Simulation summary

1. SbAsSSe2 [C2/m, #12]: rVV10 (remark: doubtful: the cell and its end members may not have kept one structure) energy of mixing from Sb2SSe2 and As2SSe2 in the R-3m structure 12.60 meV/atom